{"formula": "NiFe", "sg": "C2/m", "case": "-0.75% biaxial strain in the (100) plane", "measured": "unstrained Fe0.5Ni0.5 (alloy, Fm-3m): ordered moment = 2.6 μB (for Fe, neutron diffraction and magnetometry)", "xc": "DFT (LDA)", "density of states N(E) averaged over approximately EF ± 0.2 eV [states/eV per atom]": 0.898, "average band velocity magnitude at EF [10⁵ m/s]": 2.927, "spin polarization ratio near the Fermi energy [%]": -61.39, "highest spin magnetic moment among all atomic sites [μB]": 2.610}
{"formula": "Hg4STe3", "sg": "Pmm2", "xc": "DFT-r2SCAN", "G_VRH [GPa]": 12.76, "aggregate Young's modulus Y (VRH) [GPa]": 34.82, "Poisson's ratio (Hill)": 0.364, "vL (polycrystal) [km s⁻¹]": 2.797, "S-wave velocity of the polycrystalline material [km s⁻¹]": 1.292, "ΘD (elastic) [K]": 135.0}
{"formula": "CsRbHfCl6", "sg": "F-43m", "xc": "DFT-r2SCAN", "remark": "doubtful", "hole eff. mass (directional harmonic avg.) [m0]": 2.198}
{"formula": "AlTaO4", "sg": "Cmmm", "case": "+1.8% shear strain between [100] and [001]", "xc": "WC", "calculated bandgap [eV]": 1.8}